Simulation summary

the gas-phase reaction MoCpH(CO)3 → MoCp(CO)3 + H was studied in r2SCAN-D4//PBE0-D3(BJ) (remark: not checked against measurements), where its bond dissociation enthalpy at 298 K equals 275.8 kJ mol⁻¹. Within PBEsol on HSE06 geometries, a vacancy of In next to a vacancy of P in zinc-blende InP (F-43m) (charge +1, spin 1/2, about Cs symmetry, nucleus: In with 4 P at 2.53 to 2.58 Å, 2.55 Å from the atom with the most spin, mean of 2 alike) is found to have a Voronoi atomic spin population ρ of 0.009 electrons. Within DFT (r2SCAN), an O atom (neighbours Zn at 1.90 Å (which has 4 O), In at 2.08 Å (4 O), Zn at 2.16 Å (4 O), In at 2.23 Å (5 O); 3.98 Å from the defect) at an O vacancy (charge +2; the missing O was bonded to 3 In and 1 Zn; nearest metals In at 2.4 Å, In at 2.6 Å, Zn at 2.8 Å, In at 3.2 Å and Zn at 3.3 Å) in InGaZnO₄ in a low-density amorphous state at 5.24 g/cm³ (remark: not checked against measurements; a learned potential made the glass; includes a lasting rearrangement of the glass; without the cell's charged background, about 0.2 eV higher per unit of positive charge; with the core hole its sign may differ) is found to have an O 1s binding energy shift in the initial-state approximation, relative to the O mean in the pristine film of 0.19 eV and a change in the atom's initial-state O 1s binding energy on introducing the defect of 0.62 eV. Within r2SCAN+rVV10 with spin–orbit coupling, Ni interstitial impurity inside a free-standing trigonal-prismatic (2H) MoTe₂ monolayer (remark: such values missed their lab check) is found to have a (+/0) thermodynamic transition level above the valence band edge of -0.23 eV, a (+/0) thermodynamic transition level below the conduction band edge of 1.27 eV, a (+1/0) charge transition level relative to the vacuum level of -5.18 eV, a (0/-) thermodynamic transition level above the valence band edge of 1.11 eV, a (0/-) thermodynamic transition level below the conduction band edge of -0.08 eV and a (0/-1) charge transition level relative to the vacuum level of -3.83 eV. an interstitial O₂ molecule in 5:1:6 amorphous In-Ga-Zn oxide (ratio In:Ga:Zn) (charge -1, as a superoxide ion, with O bonded to Zn at 2.07 Å, In at 2.42 Å, and O bonded to In at 2.34 Å, In at 2.52 Å) was studied in DFT (r2SCAN) (remark: a learned potential made the glass), where its d(O–O) equals 1.334 Å, its highest defect-mode frequency in the harmonic, fixed-host approximation equals 1104 cm⁻¹ and its Bader charge averaged over those O atoms equals -0.41 e. Hf on Al's site in alpha-Al2O3 (R-3c) was studied in hybrid DFT (HSE06) (remark: spin-orbit coupling matters here, and is left out; less sure for a partly filled d or f shell; the host's gap may be too narrow; this method missed its lab check), where its (+/0) thermodynamic transition level above the valence band edge equals 6.76 eV, its (+/0) thermodynamic transition level below the conduction band edge equals 1.35 eV, its (0/-) thermodynamic transition level above the valence band edge equals 7.39 eV and its (0/-) thermodynamic transition level below the conduction band edge equals 0.72 eV. AlMe3 adsorbed on α-cristobalite SiO2(101) with 4.9 Cl per nm² (coverage 0.61 per nm², reacted: split into AlC2H6Cl (with Cl from the surface, unbound) and CH3 (on Si), 1 Al-C bond opened) was studied in r2SCAN+rVV10 (remark: not checked against measurements; counts from the monomer, though the vapour can be largely dimers; other products may be lower), where its energy of reactive adsorption from the gas phase, negative for exothermic adsorption equals -1.48 eV. CF₂CCHCCF adsorbed on θ-CuAl₂(001) with Al termination was studied in r2SCAN+rVV10//rev-vdW-DF2 (remark: the same calculation in rev-vdW-DF2 missed its lab check on binding energies), where its harmonic Gibbs free energy of adsorption at 10 Pa and 200 °C equals -3.23 eV, its harmonic Gibbs free energy of adsorption at 10 Pa and 300 °C equals -2.91 eV and its harmonic Gibbs free energy of adsorption at 10 Pa and 400 °C equals -2.58 eV.